Simulation summary

compound; space group; theory; theoretical E_gap [eV]
K4NaCuO2S; P4/mmm; HSE06; 2.7
Zn6VO4(PO4)3; P1; HSE06; 5.2
Rb2PO3F (rubidium monofluorophosphate); Pnma; r2SCAN; 5.2
Ca2SF2; P-3m1; HSE06; 4.8
Ce2OsRhAs2O2; P-4m2; HSE06; 0.0
Ag3Te2; Ibam; HSE06; 0.0
Ca6N3H2I; P-3m1; r2SCAN; 2.3
Ca3Al2N4; C2/m; r2SCAN; 1.8
Al2CrS4; Imma; HSE06; 0.6
C3H6N10O2; Pc; HSE06; 3.3
C12H12F4O8Zn; P-1; HSE06; 4.3
Sr2BiGaO6; I4/m; HSE06; 1.8